Computed values

| crystal | space group | theory | result |
|---|---|---|---|
| IrNi$_6$Zn | P4/mmm, no. 123 | r²SCAN | D(E$_F$) with spin-orbit interaction 0.80 per eV per atom; cohesion energy calculated with SO coupling 4.47 eV atom⁻¹ |
| CoO$_4$P | Pnma, no. 62 | HSE | calculated lowest direct bandgap 2.94 eV |
| Co$_6$Ga$_5$Ge | Cmmm, no. 65 | r²SCAN | PDOS(E$_F$) of cobalt 3d orbitals per eV per atom of Co 0.37; PDOS(E$_F$) of gallium 4s orbitals per eV per atom of Ga 0.014; PDOS(E$_F$) of gallium 4p orbitals per eV per atom of Ga 0.10; PDOS(E$_F$) of germanium 4s orbitals per eV per atom of Ge 0.023; PDOS(E$_F$) of germanium 4p orbitals per eV per atom of Ge 0.12 |
| TiCu2Zn3 | P4/mmm | r²SCAN | logarithmic volume derivative of the magnetic moment 0.77; bulk modulus under hydrostatic loading 127 GPa |